First-principles data

formula, space group, system, method, remark, result
a free-standing (111) film of 5 cation layers cut from monoclinic (P21/c) ZrO2, -, with 4 HF taken up on each face per 49 Å² cell, r2SCAN+rVV10, not checked against measurements, "out-of-plane distance between metal-ion layers 1 and 2, numbered from each free surface and averaged over the two 2.839 Å; out-of-plane distance between metal-ion layers 2 and 3, numbered from each free surface and averaged over the two 2.843 Å"
α-cristobalite SiO2(101) surface with a single-silanol density of 4.9 nm⁻², -, "reaction O-Si(OEt)3* → O-Si(OH)(OEt)2* + CH2=CH2 (alkene elimination; following O-H* + Si(OEt)4 → O-Si(OEt)3* + EtOH; the grafted Si is bonded to one O of the surface), periodic surface cell, 1.63 nm²", transition-state theory on rev-vdW-DF2//r2SCAN+rVV10, not checked against measurements, log10(k/s⁻¹) at 100 °C -11.2; log10(k/s⁻¹) at 200 °C -6.1; log10(k/s⁻¹) at 300 °C -2.8; log10(k/s⁻¹) at 400 °C -0.5
elementary step BH2N(C(CH3)(NCH3))(CH3)* → BH2* + Me-amd* on the (0001) surface of ruthenium, -, "Me-amd: N,N'-dimethylacetamidinate", rev-vdW-DF2, -, "B–N distance in the transition state, breaking bond 2.51 Å; rigid-slab imaginary frequency at the first-order saddle point, given as a positive number 69 cm^-1; net QTAIM charge on the adsorbate in the transition state -0.49 e; ZPE(TS) − ZPE(reactant state) -0.07 eV"
Cu monomer at an A step (square microfacet) on Ir(111), -, -, transition-state theory on r2SCAN+rVV10, this method missed its lab check on barriers, ledge-diffusion hop rate per path along the step bottom at 25 °C 40 s⁻¹; ledge-diffusion hop rate per path along the step bottom at 100 °C 7300 s⁻¹; ledge-diffusion hop rate per path along the step bottom at 250 °C 2.7e+06 s⁻¹; ledge-diffusion hop rate per path along the step bottom at 400 °C 7.4e+07 s⁻¹
hydrogenated amorphous silicon carbonitride (SiCN:H) with 39% H (modelled as Si36N22C28H54), -, "reaction Si-CH3 + H2S → Si-SH + CH4 of one molecule with one Si-CH3 bond, at one 1.86 Å bond picked as typical, with the attacked Si bonded to 2 N and 2 C, and the leaving C to 3 H and 1 Si at angles of 110°, 111° and 112° to the bond", r2SCAN+rVV10, this method missed its lab check on reaction energies; the glass is a bond-switching model, change in Gibbs free energy for reaction plus byproduct release to the gas at 1 bar per gaseous species and 25 °C -0.71 eV; change in Gibbs free energy for reaction plus byproduct release to the gas at 1 bar per gaseous species and 400 °C -0.65 eV; change in Gibbs free energy for reaction plus byproduct release to the gas at 1 bar per gaseous species and 900 °C -0.55 eV
pristine W(110) compared with an amorphous Si3N4 surface carrying 4.3 NH2 and 4.3 NH groups per nm², -, "initial uptake of MoCl5 after the inhibitor aniline (100 Pa; a layer with a one-molecule gap in each cell wherever it stays), p_precursor = 10 Pa", transition-state theory on optB88-vdW//r2SCAN+rVV10 (no better than guessing on published processes), "r2SCAN+rVV10 missed its lab check on sticking probabilities; first steps on ideal surfaces, not a film's selectivity; one patch of a glass that a learned potential made; the slab has a lower form; this approach missed its lab check on selectivity; uptake on Si3N4 may be too high; uptake on W(110) may be too high", log10(R_W(110)/R_Si3N4) for uptake at 250 °C 0.0; log10(R_W(110)/R_Si3N4) for uptake at 400 °C 0.0; log10(R_W(110)/R_Si3N4) for uptake at 550 °C 0.4
"dangling bond on an N atom bonded to two Si, near the Si4O5N2–Si(001) interface", -, "4.6 Å into the amorphous Si4O5N2 from interface 2, total charge 0, reaction: N-H + H′2 → N-H′ + HH′", RPBE, one path at one site in one model; the reactants have a lower arrangement; not checked against measurements, activation barrier in the forward direction 2.94 eV; reaction energy 0.00 eV
electron-impact dissociative attachment of OsBr2 gas forming OsBr and Br⁻, -, -, B2GP-PLYP-D3(BJ)//ωB97X-D3(BJ), "not checked against measurements; includes a large, rough spin-orbit shift", thermochemical threshold at 0 K 0.32 eV
amorphous phase of In-Ga-Zn-O with 2:3:1 cation stoichiometry, -, "In atom (bonded to 5 O; to 6 O without the defect; 2.83 Å from the defect) at an O vacancy holding one H (charge -1; as H on metal; the missing O was bonded to 2 In, 1 Ga and 1 Zn; nearest metals In at 1.5 Å, In at 1.8 Å, In at 2.6 Å, In at 2.8 Å and Ga at 3.4 Å)", DFT-r2SCAN, "not checked against measurements; a learned potential made the glass; metals trap two of the electrons, and in HSE06 such forms are almost never as stable as charge +1; without the cell's charged background, about 0.2 eV higher per unit of positive charge; with the core hole its sign may differ", initial-state In 1s core-level shift (CLS) from the mean In binding energy in the defect-free film 0.12 eV; initial-state In 1s core-level binding energy shift relative to the same atom in the defect-free structure 0.23 eV
gas-phase reaction SiH3(NCO) → SiH2 + HNCO, -, -, CCSD(T)//PBE0-D3(BJ), not checked against measurements, ΔrH(298 K) 307.1 kJ mol⁻¹
Al vacancy on Al-terminated D023 Al3Zr(001), -, "ideal bulk truncation, energetically most favorable termination", RPBE, the same calculation in r2SCAN missed its lab check on pure metals' adatoms; this ideal face wouldn't be stable in equilibrium, "barrier height for migration 0.37 eV; sum of formation and migration energies for diffusion, stoichiometric composition at 300 °C 0.70 eV"
pristine Cu(111), -, "C atom (bonded to 3 H and C; one of 4 alike) of intact adsorbed SiH3(NiPr2), adsorption density 1.14 nm⁻²", PBEsol ΔSCF on r2SCAN+rVV10 geometries, "its lab check passed, but had no case like this; at best metastable, as a reacted form is lower; the hole is probably overscreened in this small cell", carbon 1s electron binding energy below the Fermi level after calibration against a single experimental peak 284.51 eV
TiCl3⁻ + H dissociation channel of electron attachment to an isolated TiHCl3 molecule, -, -, r2SCAN-D4//ωB97X-D3(BJ), not checked against measurements, thermochemical threshold at 0 K 0.43 eV
bare Mo(110), -, "reaction Mo(NtBu)2(NMe2)2 → Mo(NtBu)(NMe2)2* + NtBu* (Mo(NtBu)2(NMe2)2 = bis(tert-butylimido)bis(dimethylamido)molybdenum) at a full inhibitor layer of 3-hexyne (bound by hexyne → C6H9* + ½ H2; 3.3 per nm²), 1.54 nm² cell", r2SCAN+rVV10, "not checked against measurements; from a constrained structure, not a true saddle; its electronic state is in doubt", "transition-state energy relative to the separated reactants 5.41 eV; activation energy from the adsorbed state 6.21 eV; TS energy on the inhibited surface relative to that on the uninhibited surface, each at its best site 10.24 eV"
low-density a-InGaZnO4 (ρ = 5.24 g/cm³), -, "Ga atom (bonded to 4 O at 1.83 to 1.86 Å), pristine structure from quench run 3", HSE06 on r2SCAN geometries, such values missed their lab check; a learned potential made the glass, ⁷¹Ga QCC (C_Q) 10.5 MHz
"heavily boron-doped SiGe (F-43m, 1.5×10²¹ dopant atoms/cm³ on 6.25% of the germanium sites)", -, "chemically ordered alloy, periodic neutral impurities, r2SCAN lattice of the undoped host", DFT-r2SCAN, not checked against measurements, spin-orbit-induced change in the band-filling energy E_v − E_F of the undoped host at equivalent rigid-band hole doping 0.056 eV
amorphous Al2O3 with 7.2 F per nm², -, "surface O atom (bonded to 2 Al; 1.9 Å below the adsorbate-free surface's top heavy atom) beside intact adsorbed InMe3, coverage 0.90 per nm²", HSE06 ΔSCF on r2SCAN+rVV10 geometries, "its lab check passed, but had no case like this; one small patch, and a learned potential made the glass; the surface is metastable, as it has a lower form; at best metastable, as a reacted form is lower; a bond of the surface opens", BE(O 1s) relative to E_vac of the surface prior to adsorption (single-line experimental calibration) 536.15 eV; O 1s CLS relative to the substrate component -1.57 eV
4H-SiC, P63mc, "(As_Si + V_C) complex, hh configuration (C at an h site, Si at an h site), magnetic moment 1 μB in charge state +2 and 0 μB in charge state +1", DFT-r2SCAN, such values missed their lab check, emission linewidth at 0 K for electron capture by the +2 charge state 0.35 eV
gas-phase dissociative ionization e⁻ + GeMe2(NMe2) → GeMe(NMe2) + CH3⁺ + 2 e⁻, -, -, B2GP-PLYP-D3(BJ)//ωB97X-D3(BJ), not checked against measurements, thermochemical threshold at 0 K 11.20 eV
ScSi, Cmcm, V_Sc, r2SCAN + defect scattering theory, not checked against measurements, "orientationally averaged specific residual resistivity (dilute limit) 41.8 μΩ cm per at.%; a-axis residual resistivity per atomic percent in the dilute limit 65.6 μΩ cm per at.%; dρ_0,b/dc (c → 0) 49.1 μΩ cm per at.%; specific residual resistivity along the c axis (dilute limit) 10.7 μΩ cm per at.%"
a-Si3N4 with an areal density of 4.3 per nm² for NH2 and 4.3 per nm² for NH, -, "tetrakis(dimethylamido)molybdenum adsorbed on a full inhibitor layer of acetic acid (bound by AcOH + NH2* → C2H3O2* + NH3; 4.3 per nm²), simulation cell cross-section 1.16 nm²", transition-state theory on optB88-vdW//r2SCAN+rVV10, not checked against measurements; one patch of a glass that a learned potential made; the slab has a lower form; with estimated vibrations, "activation energy of non-dissociative desorption at 250 °C (Arrhenius) 0.83 eV; log10[k_des,mol (s⁻¹)] at 150 °C 8.8; log10[k_des,mol (s⁻¹)] at 250 °C 10.7; log10[k_des,mol (s⁻¹)] at 350 °C 11.9"
"bare WC(0001), ending in W", -, surface W atom (bonded to 3 C; level with the surface's top heavy atom; one of 12 alike), RPBE ΔSCF on r2SCAN+rVV10 geometries, "its lab check passed, but had no case like this; the slab is probably too thin, so it may be 0.4 eV off; its calibration, in a metal, may not carry over", tungsten 4f7/2 electron binding energy below the Fermi level after calibration against a single experimental peak 31.34 eV
C adatom on Rh(111), -, "1.8 × 10¹⁴ C atoms/cm², lowest-energy position", rev-vdW-DF2, -, maximum host-atom displacement 0.10 Å; host-lattice strain energy 0.18 eV
Al3Sc, Pm-3m, "L12 structure, in tension along [100], other stresses relaxed", DFT-r2SCAN, not checked against measurements; approximate; only a few wavevectors were tested, σ_true at first loss of stability (by phonon softening) 15.3 GPa; nominal tensile strain at the onset of instability 13.1 %
"indium gallium oxide (amorphous, 2 In per 1 Ga)", -, "O atom (bonded to 4 In; 3.00 Å from the defect) at interstitial H (charge +1; as a hydroxyl; nearest metals In at 2.4 Å, In at 2.6 Å, In at 2.7 Å, In at 2.7 Å and Ga at 2.9 Å)", HSE06 on r2SCAN geometries, such values missed their lab check; a learned potential made the glass, electric quadrupole coupling constant C_Q of the O-17 nucleus 3.05 MHz
"hydrogenated silicon-rich silicon nitride (SRN, a-SiN:H, H atomic fraction 13%) represented by Si52N56H16", -, "reaction Si-H + HF → Si-F + H2 of one molecule with one Si-H bond, at one 1.49 Å bond picked for a low transition state, with the attacked Si bonded to 1 H, 2 N and 1 Si, and the leaving H to 1 Si", r2SCAN on r2SCAN+rVV10 geometries, "barely checked against measurements; the glass is a bond-switching model; probably about 0.2 eV too low, to judge by coupled cluster on molecules", energy of the activated complex relative to the free gas and the bare glass 0.64 eV; energy barrier relative to the most stable pre-reaction complex at the bond 1.11 eV
amorphous In-Ga oxide (In:Ga = 1:5), -, O atom (of those within 4 Å) whose 1s level changes most at an O vacancy holding one H (charge +1), LAK on r2SCAN geometries, such values missed their lab check; a learned potential made the glass; some sites include a lasting rearrangement of the glass, mean magnitude of the ¹⁷O quadrupolar coupling constant C_Q over 6 sites 4.06 MHz; 6-site minimum of the magnitude of C_Q = eQV_zz/h for O-17 1.72 MHz; maximum absolute nuclear quadrupole coupling constant C_Q of oxygen-17 among 6 sites 5.31 MHz; spread (1 s.d.) in the absolute value of the nuclear quadrupole coupling constant C_Q of ¹⁷O among 6 sites 1.40 MHz
gaseous tetrakis(dimethylamido)zirconium (Zr(NMe2)4), -, "Zr atom (bonded to 4 N), isolated molecule", HSE06 ΔSCF on r2SCAN+rVV10 geometries, "its lab check passed, but lacked some of these elements; its calibration, in a metal, may not carry over; less sure for a transition metal in a compound", "E_B(Zr 3d5/2) (E_vac = 0, calibrated to one experimental line) 185.22 eV"
antipolar Pbca Hf0.5Zr0.5O2 (100) slab in vacuum (6 cation layers), -, "cations ordered in alternating Hf and Zr planes, 3 H2O added to each face of the 27 Å² surface cell, Miller indices for a 10.0 × 5.2 × 5.1 Å cell", HSE06 on r2SCAN+rVV10 geometries, not checked against measurements; some molecules are loosely bound and turn easily; sensitive to the arrangement of H; the k-mesh can miss a band edge, ionization energy (IE) on the side with the higher vacuum energy 8.71 eV; lower of the two faces' vacuum levels minus the valence band edge energy 7.31 eV; electron affinity referenced to the higher of the slab's two vacuum levels 2.95 eV; E_vac − E_CBM on the side where the vacuum level is lower 1.55 eV; calculated band gap E_g (counting any surface states) 5.76 eV
bare RuAl (110) substrate, -, "Nb atom (bonded to 5 Cl, and to Al of the surface) of intact adsorbed NbCl5, adsorption density 1.00 nm⁻²", r2SCAN+rVV10, "at best metastable, as a reacted form is lower", shortest Nb–Cl bond length 2.38 Å; Nb-Cl bond length (max) 2.44 Å; r(Nb_ads–Al_surf) 2.62 Å; z coordinate relative to the highest non-hydrogen atom of the slab without adsorbate 2.3 Å
W, Im-3m, "nitrogen interstitial at a 71° mixed dislocation with Burgers vector b = 1/2⟨111⟩, slip vector 1/2⟨111⟩ on (110), line sense along ⟨111⟩, one defect per 8.2 Å of dislocation length", r2SCAN on PBEsol geometries, this method missed its lab check, dislocation binding energy E_b (E_b > 0 means attraction) 2.16 eV
bare Pt(111) surface, -, "reaction [C2H3O2]* + MoCl5 → Cl* + [C2H3O2]MoCl4* at a full inhibitor layer of acetic acid (bound by AcOH → C2H3O2* + ½ H2; 7.2 per nm²), less one molecule per cell,, simulation cell cross-section 1.67 nm²", optB88-vdW//r2SCAN+rVV10, not checked against measurements, transition-state energy relative to the separated reactants -0.61 eV